Calculated properties

DFT (r2SCAN) gives tetragonal PbLaPaO2 in I4mm an enthalpy of formation of -2.64 eV per atom.
r2SCAN+U gives monoclinic BaMn2O4 in P2_1/m an enthalpy of formation of -2.38 eV per atom.
DFT (r2SCAN) gives tetragonal CeCuOS in P4/nmm a mean atoms-in-molecules (AIM) charge on Ce of 2.02 e, a mean atoms-in-molecules (AIM) charge on Cu of 0.43 e, a mean atoms-in-molecules (AIM) charge on O of -1.31 e and a mean atoms-in-molecules (AIM) charge on S of -1.14 e.
hybrid DFT (HSE06) gives triclinic AgVICl6 in P1 a calculated energy gap of 1.86 eV.